Calculated properties

diamond cubic Si [Fd-3m], C on Si's site next to Pt on Si's site, charge -1, spin 1/2, about Cs symmetry, nucleus: Si with 1 Pt at 2.34 Å and 3 Si at 2.36 to 2.41 Å, 2.34 Å from the atom with the most spin, mean of 2 alike by r²SCAN on HSE06 geometries => net spin on the atom (in its Voronoi cell) 0.046 electrons
3C-silicon carbide [F4̄3m, No. 216], N_{C}-V_{Si}, 3C polytype, charge 0, spin 3/2, about C3v symmetry, nucleus: Si with 4 C at 1.88 to 1.89 Å, 4.61 Å from the atom with the most spin, mean of 6 alike by HSE06 (remark: a state with opposed spins is lower; not HSE06's ground state) => net spin on the atom (in its Voronoi cell) 0.006 electrons, net s spin on the atom (in its PAW sphere) 0.001 electrons, net p spin on the atom (in its PAW sphere) 0.003 electrons, net d spin on the atom (in its PAW sphere) 0.001 electrons